| crystal | system | theory | remark | result |
|---|---|---|---|---|
| OH-terminated m-HfO2(001) (7.6 bridging OH nm⁻²) | F atom (bonded to Si; F-Si 1.59 Å; one of 2 alike) of intact adsorbed SiF4, coverage 0.95 per nm² | HSE06 ΔSCF on r²SCAN+rVV10 geometries | not checked against measurements | ΔBE(F 1s) vs. F bonded to Si in SiF4(g) -3.32 eV |
| amorphous SiO2 with a surface OH density of 4.1 nm⁻² | F atom (in F3Nb; bonded to Nb; one of 3 alike) of the adsorbed product of the step O-H* + O-NbF4* → (O)2NbF3* + HF (earlier: NbF5 monomer binds at O-H and loses F as HF), coverage 0.69 per nm² | PBEsol ΔSCF on r²SCAN+rVV10 geometries | not checked against measurements; one small patch, and a learned potential made the glass; the surface is metastable, as it has a lower form; the product may have lower forms | F 1s core-electron binding-energy shift relative to molecular NbF5 in the gas phase, F bound to Nb, mean over 5 atoms -1.93 eV |